Simulation summary

optB88-vdW//rev-vdW-DF2 run on Br-precovered Mo(110) (5.3 Br per nm²) with adsorbed CH3O, in-plane cell area 1.12 nm² (remark: the same calculation in rev-vdW-DF2 missed its lab check on clean surfaces; the layer rearranges into a higher form than its reference, and a lower one may exist) finished: reaction energy to form it from the gases CH4, H2O and H2 = -0.30 eV, change in adsorption energy relative to the clean surface (positive = weaker binding) = 0.33 eV
r2SCAN+rVV10//rev-vdW-DF2 run on O adatom on Ru(0001) precovered with 7.5 O atoms per nm², in-plane cell area 1.59 nm² (remark: the same calculation in rev-vdW-DF2 missed its lab check on clean surfaces) finished: reaction energy of formation from gaseous H2O and gaseous H2 = 0.13 eV